compound & system & method & remark & ¹⁷O QCC (C_Q) [MHz] & EFG asymmetry parameter η \\
\hline
amorphous InGaZnO4 of low density (5.53 g/cm³) & O atom (bonded to 1 In and 2 Ga; to 1 In and 3 Ga without the defect; 3.57 Å from the defect) at interstitial H (charge -1; as H on metal; nearest metals In at 1.9 Å, In at 2.3 Å, Ga at 3.2 Å, In at 3.2 Å and In at 3.3 Å) & DFT-r2SCAN & such values missed their lab check; a learned potential made the glass; usually not the lowest form at this charge; the sign means little, as η is near 1 & 3.95 & 0.94 \\